- a-HfO₂ with a surface OH coverage of 6.7 per nm², reaction [CH3O3S]* + Hf(NMe2)4 → NMe2* + [CH3O3S]Hf(NMe2)3* (Hf(NMe2)4 = tetrakis(dimethylamido)hafnium) at a full inhibitor layer of methanesulfonic acid (bound by MeSO3H + OH* → CH3SO3* + H2O; 4.2 per nm²), 1.19 nm² surface unit cell: ωB97M-V//r2SCAN+rVV10 (remark: not checked against measurements; in the adsorbed product the ligand only bridges to the surface; one patch of a glass that a learned potential made) energy change of reaction from isolated reactants to adsorbed products 0.45 eV